gaseous Sb(SiMe3)2, name: bis(trimethylsilyl)antimony / B2GP-PLYP-D3(BJ)//ωB97X-D3(BJ) (remark: not checked against measurements) / vertical EA 1.52 eV / adiabatic electron affinity Eea 1.72 eV / anion vertical detachment energy 1.90 eV
gaseous BH2Br, name: bromoborane / PBE0-D3(BJ)//ωB97X-D3(BJ) (remark: not checked against measurements) / vertical EA 0.17 eV / adiabatic electron affinity Eea 0.38 eV / anion vertical detachment energy 0.92 eV
gaseous IrI3, name: iridium triiodide / CCSD(T)//ωB97X-D3(BJ) (remark: not checked against measurements; a ground state's spin is unsure; probably a little low, as the bonds to iodine come out too short) / vertical EA 2.69 eV / anion vertical detachment energy 3.45 eV
gaseous CrOBr3, name: tribromooxochromium / r2SCAN-D4//ωB97X-D3(BJ) (remark: not checked against measurements) / vertical EA 3.45 eV / adiabatic electron affinity Eea 3.89 eV
gaseous MoCp(CO), name: carbonyl(cyclopentadienyl)molybdenum / ωB97M-V//ωB97X-D3(BJ) (remark: not checked against measurements; a ground state's spin is unsure) / vertical EA 0.51 eV / adiabatic electron affinity Eea 0.77 eV / anion vertical detachment energy 1.19 eV
gaseous RuO2I2, name: diiododioxoruthenium / CCSD(T)//ωB97X-D3(BJ) (remark: not checked against measurements; probably a little low, as the bonds to iodine come out too short) / vertical EA 2.55 eV / anion vertical detachment energy 3.10 eV
gaseous Ir(SiH3), name: (silyl)iridium / B2GP-PLYP-D3(BJ)//ωB97X-D3(BJ) (remark: not checked against measurements; spin-contaminated) / vertical EA 1.72 eV
gaseous CoMe(CO), name: carbonyl(methyl)cobalt / ωB97M-V//ωB97X-D3(BJ) (remark: not checked against measurements; spin-contaminated) / vertical EA 0.78 eV
gaseous RuI(CO)3, name: tricarbonyliodoruthenium / CCSD(T)//ωB97X-D3(BJ) (remark: not checked against measurements; probably a little low, as the bonds to iodine come out too short) / vertical EA 2.75 eV / anion vertical detachment energy 3.72 eV
gaseous HfBr, name: hafnium monobromide / r2SCAN-D4//ωB97X-D3(BJ) (remark: not checked against measurements) / vertical EA 0.72 eV / adiabatic electron affinity Eea 0.79 eV / anion vertical detachment energy 0.92 eV
gaseous MoO2ClI, name: chloroiododioxomolybdenum / CCSD(T)//ωB97X-D3(BJ) (remark: not checked against measurements; probably a little low, as the bonds to iodine come out too short) / vertical EA 2.02 eV / anion vertical detachment energy 2.96 eV
gaseous Mo(MeCp)(NO), name: (methylcyclopentadienyl)(nitrosyl)molybdenum / ωB97M-V//ωB97X-D3(BJ) (remark: not checked against measurements; a ground state's spin is unsure) / vertical EA 0.99 eV / adiabatic electron affinity Eea 1.26 eV
gaseous CuF2, name: copper difluoride / PBE0-D3(BJ)//ωB97X-D3(BJ) (remark: not checked against measurements) / vertical EA 3.14 eV / adiabatic electron affinity Eea 3.20 eV / anion vertical detachment energy 3.42 eV
gaseous MnI(CO)3, name: tricarbonyliodomanganese / PBE0-D3(BJ)//ωB97X-D3(BJ) (remark: not checked against measurements; a ground state's spin is unsure; probably a little low, as the bonds to iodine come out too short) / vertical EA 2.01 eV
gaseous CrO2HEt, name: ethylhydridodioxochromium / B2GP-PLYP-D3(BJ)//ωB97X-D3(BJ) (remark: not checked against measurements; the double hybrid and the other functionals disagree) / vertical EA -0.40 eV
gaseous RuOI2, name: diiodooxoruthenium / r2SCAN-D4//ωB97X-D3(BJ) (remark: not checked against measurements; a ground state's spin is unsure; probably a little low, as the bonds to iodine come out too short) / vertical EA 2.57 eV